First-principles data

Compound	Space group	Case	Theory	Remark	Result	experimental value
Pb₄SSe₃	P4/mmm, no. 123	-	PBEsol	-	volume per atom 27.7 Å³ per atom	-
MgCd2S2Se	Imm2	at 3 GPa	PBEsol+D3(BJ)	-	lowest q = 0 optical phonon frequency ν_opt (minus sign if imaginary) 34.40 cm⁻¹	-
Zr₂SiGeO₈	I4̄m2, no. 119	-	HSE06	-	volume per atom 11.3 Å³ per atom	-
γ-GeTe	-	+3% biaxial strain in (001), no Poisson relaxation	rVV10	without LO-TO splitting	top zone-centre optical mode 149 cm⁻¹	unstrained GeTe (rhombohedral, R3m): highest zone-centre phonon 122 cm⁻¹ (A1 mode, Raman)
NbW₄Mo	C2/m, no. 12	at 4 gigapascals	optB88-vdW	-	DOS near E_F (about ±0.2 eV) 0.414 states/eV per atom	-
BaAuCdGe2	I-4m2	-	HSE06	doubtful: it includes the strain energy of another functional's geometry	ΔH_f -0.45 eV/atom	-
Mo₆AlSi	Pm3̄, no. 200	-	PBEsol	-	electron-phonon resistivity at 300 K 16.9 uOhm cm	-
YSF	Pnma, no. 62	in the LaSF lattice	r2SCAN	-	avg. NN distance r_NN 2.483 angstrom; mean distance between the yttrium site and the 3 closest atoms 2.394 angstrom	-
Ba₂LuPdO₆	Fm3̄m, no. 225	-	PBEsol	-	Poisson's ratio (Voigt–Reuss–Hill average) 0.271; aggregate compressional wave velocity V_P 5.695 km/s; transverse elastic wave velocity in the polycrystal 3.195 km/s; Debye temperature from elastic constants 440.4 K	-
YSc₂AlN₄	R3̄m, no. 166	-	r2SCAN	-	calculated min. direct gap 1.680 eV	-
TiSnPtSe₆	Cm, no. 8	-	MACE-MPA-0+D3(BJ) (machine-learned potential)	-	lowest q = 0 optical phonon frequency ν_opt (minus sign if imaginary) 47.32 cm⁻¹	-
CaGa₄	I4/mmm, no. 139	-	r2SCAN	doubtful: two programs disagree under PBEsol	cell length c 10.63 angstrom	a = 4.365, c = 10.65 Å (BaAl4 type)
La₂InCd	P4/mmm, no. 123	-	SCAN	-	volume per atom 30.5 Å³ per atom	-
BaGa₂SeSTe₂	Ama2, no. 40	-	PBEsol	-	volume per atom 30.8 Å³ per atom	-
Mg₄STe₃	Cm, no. 8	biaxial ε_∥ = +1%, (001) plane	rMS-RPBEl	-	calculated band gap E_g 2.42 eV	-
Cd3ZnO4	R3m	-	r²SCAN+D4	doubtful: it includes the strain energy of another functional's geometry	ΔH_f -1.27 eV/atom	-